AlMn₃Cr₂ (space group #123) (+3% equibiaxial strain in (001)) was studied in HSE06, where its lowest optical phonon at the zone centre (negative if imaginary) equals 112.5 cm⁻¹. Ti2CuAl3 (space group R-3m) (+2.25% biaxial strain in the (11-20) plane) was studied in PBEsol+DMFT, where its largest lasting moment of a d shell in the paramagnet equals 0.404 μB, its largest instantaneous moment of a d shell equals 1.691 μB and its mass enhancement of the quasiparticles equals 1.321. orthorhombic NiSi (space group #62) (under uniaxial strain of -3% in the [001] direction, other dimensions fixed) was studied in AM05, where its density of states within about 0.2 eV of the Fermi level equals 0.224 states/eV per atom, its energy relative to the unstrained cell equals 8.744 meV/atom and its uniaxial stress, positive in tension equals -8.039 GPa. Within MACE-MPA-0 (machine-learned potential), InSc₂YN₄ (space group #123) (-1% equibiaxial strain in (001)) is found to have a lowest optical phonon at the zone centre (negative if imaginary) of 49.98 cm⁻¹. Within PET-OMAD-S (machine-learned potential), ZnLaGe (space group #129) is found to have a shear modulus (Hill average) of 30.12 GPa, a Young's modulus (Hill average) of 77.86 GPa, an elastic constant C11 of 106.4 GPa, an elastic constant C12 of 32.14 GPa, an elastic constant C13 of 39.97 GPa and an elastic constant C33 of 130.6 GPa. In4GaN5 (space group R-3m) was studied in r2SCAN (remark: doubtful), where its hole mass (harmonic mean over directions) equals 0.616 m_e. Within RPA@r2SCAN, InGaO3 (space group Cmc21) is found to have an energy of formation of -1.93 eV per atom. ordered Zn₀.₅Cd₀.₅S₀.₅Se₀.₅ (space group #8) (at 1.5 gigapascals) was studied in r2SCAN+D3(BJ)-ATM, where its volume equals 23.2 Å³ per atom. Ti₄PAsBiSb (space group #10) (+1.5% equibiaxial strain in (001)) was studied in HISS+SOC, where its computed band gap equals 0.00 eV. TaAlO₄ (space group #216) (lattice parameters set to GaTaO₄ values) was studied in DSH, where its computed smallest direct gap equals 9.464 eV. Within LDA, ZnCa₂O₃ (space group #71) (lattice parameters set to Sr₂ZnO₃ values) (remark: without LO-TO splitting) is found to have a top optical phonon of 568 cm⁻¹. CoMo₂B₂ (space group #71) was studied in HSE06, where its lowest optical phonon at the zone centre (negative if imaginary) equals 214.0 cm⁻¹.